Calculations on cubic scandium zirconium nitride (ScZr3N4) [Pm-3m] with r2SCAN meta-GGA yield a bulk modulus B0 of 253 GPa.

With r2SCAN+rVV10, we obtain for tetragonal silver cadmium sulfide (Ag2Cd7S8) [I-4m2] a bulk modulus B0 of 53 GPa.

Calculations on SiAsSe [P21/c] with r2SCAN+rVV10 yield a bulk modulus B0 of 29 GPa.

With r2SCAN+rVV10, we obtain for tetragonal thorium iron nickel antimonide (Th2FeNiSb2) [I-42d] a bulk modulus B0 of 117 GPa.

With r2SCAN+rVV10, we obtain for monoclinic Ge4Nb16RbTe16 [Pm] a bulk modulus B0 of 28 GPa.

With r2SCAN meta-GGA, we obtain for trigonal zinc palladium oxide (Zn28PdO30) [P31m] a bulk modulus B0 of 145 GPa.

With r2SCAN+rVV10, we obtain for tetragonal magnesium cadmium zinc telluride (MgCdZn2Te4) [I-4] a bulk modulus B0 of 46 GPa.

Calculations on tetragonal zirconium technetium germanide (ZrTc4Ge2) [P42/mnm] with DFT (PBEsol) yield a bulk modulus B0 of 232 GPa.

With r2SCAN meta-GGA, we obtain for rhombohedral B2LaO6Sc [R-3] a bulk modulus B0 of 144 GPa.

Calculations on Zn3V2O8 [P-1] with r2SCAN meta-GGA yield a bulk modulus B0 of 77 GPa. Measurements on Zn3V2O8 (kagome staircase) find a bulk modulus of 120 GPa (powder, 298 K, XRD compression).

With r2SCAN meta-GGA, we obtain for monoclinic copper vanadium oxide (Cu3VO4) [C2/c] a bulk modulus B0 of 83 GPa.

Calculations on trigonal Ba3Ga3Ge2NbO14 [P321] with DFT (PBEsol) yield a bulk modulus B0 of 92 GPa.